First-principles data

## F–Si–Si(O)–CH3 dimer (strain ε = +1%)
Quantum ESPRESSO (PBE, equivalent core) results
O 1s chemical shift: -1.36 eV
Si 2p XPS shift of the left-hand atom: 0.91 eV
right-atom Si 2p BE shift: 0.60 eV

## half-Heusler TiNiSn (space group F-43m)
r²SCAN results
magnetic moment per atom: 0.00 μB per atom

## monoclinic YCoO3 (space group P21/m), element: O, temperature: 1200, vacancies: 2
PET-MAD corrected by r2SCAN+U, by classical dynamics results
remark: perhaps an upper limit
base-10 logarithm of the oxygen tracer diffusivity D* (or its upper bound) at 1200 K and 2% vacancies on the O sublattice, by MD using a DFT-corrected machine-learning potential: -7.08 cm²/s

## monoclinic NaY2GaSe4 (space group C2/m)
r2SCAN+rVV10 results
volumetric mass density: 4.75 g/cm3
signed distance to the hull of all other phases (positive above): 67 meV per atom
cohesive energy: 4.66 eV atom⁻¹

## rhombohedral Sn4As3 (space group R-3m)
r2SCAN+rVV10 results
formation enthalpy: -0.09 eV atom⁻¹

## rhombohedral BaCu2Ga (space group R-3m), (10-14) surface
r²SCAN results
work function Φ: 2.69 eV

## orthorhombic LuYAl2O6 (space group Pmn21)
LDA results
formation enthalpy: -3.72 eV atom⁻¹

## monoclinic Sr2ZnF6 (space group C2/c)
r²SCAN results
formation enthalpy: -3.63 eV atom⁻¹

## orthorhombic Mg2RhPd (space group Pmma), (001) surface
RPBE results
E_ads(H) from RPBE: -0.14 eV
RPBE Ead(CO): -1.05 eV
H adsorption energy minus CO adsorption energy (RPBE): 0.91 eV

## thenardite-type Cd2SiO4
HSE06 results
calculated smallest direct gap: 3.32 eV

## germanium containing 10^20.17 gallium atoms per cm³ and grown at 900 °C
HSE (25% exact exchange in Si, 33% in Ge) defect energies in mass action results
log₁₀ of the valence-band hole concentration in cm⁻³: 20.17
log10 concentration at the solubility limit (at./cm³): 20.72
supersaturation (μ − μ_sat): -0.412 eV

## Si: silicon with 1 C and 2 Si added, structure 9295be
Our DFT code (PBEsol) results
energy relative to the starting structure: -2.12 eV